First-principles data

substitutional carbon (C_O) with additional hydrogen near the a-Al2O3/a-InGaZn4O7 heterointerface, 6.6 Å into the amorphous InGaZn4O7 from interface 1 by HSE06 hybrid DFT (remark: one site in one model; the glass itself may hold the carrier; the passivant doesn't stay bonded at the defect; includes a wider rearrangement of the stack; an unsure charge correction; its depth differs with its charge; this method missed its lab check) → Fermi level above the amorphous InGaZn4O7 VBM at which charge states +7 and +5 have equal formation energy 1.87 eV, Fermi level above the amorphous InGaZn4O7 VBM at which charge states +5 and +3 have equal formation energy 2.28 eV